transition-state theory on HSE06-D3(BJ)//r2SCAN+rVV10 run on α-cristobalite SiO₂(101) surface with 4.9 single silanol groups/nm², reaction O-SnMe3* + H2O → O-SnMe2(OH)* + CH4 (co-reactant's ligand exchange; following O-H* + SnMe4 → O-SnMe3* + CH4; the grafted Sn is bonded to one O of the surface), computational cell spanning 1.63 nm^2 (remark: r2SCAN+rVV10 missed its lab check on barriers) finished: log10 of the rate of crossing the barrier in s⁻¹ (from the gas at 1 Torr, per free site, 100 °C) = -10.2, log10 of the rate of crossing the barrier in s⁻¹ (from the gas at 1 Torr, per free site, 200 °C) = -7.6, log10 of the rate of crossing the barrier in s⁻¹ (from the gas at 1 Torr, per free site, 300 °C) = -5.9, log10 of the rate of crossing the barrier in s⁻¹ (from the gas at 1 Torr, per free site, 400 °C) = -4.7, log10 of the rate constant of crossing the barrier in s⁻¹ (from the adsorbed state, 100 °C) = -7.7, log10 of the rate constant of crossing the barrier in s⁻¹ (from the adsorbed state, 200 °C) = -3.3
transition-state theory on ωB97M-V//r2SCAN+rVV10 run on clean AlN(10-10), reaction C3H8(g) → CH(CH3)2* + H* (dissociative adsorption; CH(CH3)2 goes to the Al atom and H to the N atom) at two bonded surface atoms (bare Al and bare N), 1.23 nm² cell (remark: r2SCAN+rVV10 missed its lab check on barriers) finished: log10 of the rate of crossing the barrier in s⁻¹ (from the gas at 1 Torr, per free site, 1100 °C) = 0.7, log10 of the rate of crossing the barrier in s⁻¹ (from the gas at 1 Torr, per free site, 1350 °C) = 1.0, log10 of the rate of crossing the barrier in s⁻¹ (from the gas at 1 Torr, per free site, 1600 °C) = 1.2, log10 of the rate constant of crossing the barrier in s⁻¹ (from the adsorbed state, 1100 °C) = 9.3, log10 of the rate constant of crossing the barrier in s⁻¹ (from the adsorbed state, 1350 °C) = 9.8, log10 of the rate constant of crossing the barrier in s⁻¹ (from the adsorbed state, 1600 °C) = 10.2